Computed values

Compound	Symmetry	System	Method	Remark	Electron affinity [eV]
GeSi3 (110) surface	I-42d, no. 122	11.6 Å film, hydrogen-capped	LDA	-	3.80
Ga4AlN3P2 (100) surface	C2, no. 5	15.4 Å film	PBEsol+D3	-	4.81
Ga4AlN2P3	R3m	(11-20) surface, 7.2 Å film	PBEsol	-	4.32
WMoS3Se	-	freestanding sheet	PBEsol	doubtful	3.79
LuO2 (010) surface	C2/m, no. 12	3.6 Å film	TASK	-	0.30
InS	-	sheet	r²SCAN	-	4.47
BaTaRhO6 (11-20) surface	P312, no. 149	7.9 Å film	HSE06	-	5.41
Ra2GeO4	I4/mmm	(100) surface, 10.1 Å film	HISS	-	1.70
SrWO4	Cmc21	(110) surface, 11.2 Å film	BEEF-vdW	-	3.02
LaFI2	-	substitutional Y on the La site (YLa) in a sheet, 1 in 9	PBEsol	-	3.79
Y2AuCuSi2 (11-20) surface	P-6m2, no. 187	4.2 Å film	r2SCAN+SOC	-	3.74
Mg2TaN3	-	(100) film, about 10 Å thick ({11-20} on the underlying hexagonal axes), with Ca for the outermost Mg	HISS	-	0.86
Li2TiO3 (010) surface	C2/c, no. 15	8.6 Å film	PBEsol	-	4.31
MgCdS2 (010) surface	Pmc21, no. 26	7.0 Å film	PBEsol	-	4.05
Ba7Sb4O (001) surface	C2/m, no. 12	9.7 Å film	HLE16	-	1.51
InP	-	(110)-oriented film, about 10 Å thick, with Sb for the outermost P	LDA	-	4.20
ScIn3AlN5 (100) surface	Imm2, no. 44	6.9 Å film	PBEsol	-	4.35
Ca3HfZr2N6 (100) surface	C2/m, no. 12	7.0 Å film	PBEsol	-	2.59
Cs2SrZn2Se4 (110) surface	C2/m, no. 12	12.2 Å film	HSE06	-	2.53
TlCdInBr6 (11-20) surface	P312, no. 149	14.0 Å film	LDA	-	4.49
NiAs-type MgSe (11-20) surface	-	11.5 Å film	LDA	-	4.03
Pb3Sn2S3Se2 (100) surface	I4mm, no. 107	8.4 Å film	HISS	-	3.43
ThNI	-	substitutional Br on the I site (BrI) in a sheet, 25% Br	PBEsol	-	3.27
Tl2HSBr	-	(100)-oriented film, about 12 Å thick (on the ordered crystal's own axes), with Cs for the outermost Tl	PBEsol	-	2.21
LuCoO3 perovskite (100) surface	-	10.8 Å film	PBEsol	-	4.86
Cs2PbF6	P-3m1	(11-20) surface, 12.8 Å film	r²SCAN	-	4.38
Pb4SnS4Se (010) surface	Cm, no. 8	4.2 Å film	HSE06	-	2.95
Pb3Sn3SeTe5 (110) surface	P2/m, no. 10	7.7 Å film	HISS	-	4.09
LaY4As5 (110) surface	C2/m, no. 12	7.8 Å film	HSE06	doubtful: this k-mesh is coarse for a metal	3.39
SrZn2F6	P-31m	(11-20) surface, 10.6 Å film	r²SCAN	-	2.93
SrNiF6 (11-20) surface	R-3m, no. 166	3.6 Å film	HSE06	-	6.29
Li2PdBr6	P-31m, no. 162	freestanding sheet, 4 layers	HSEsol	-	5.73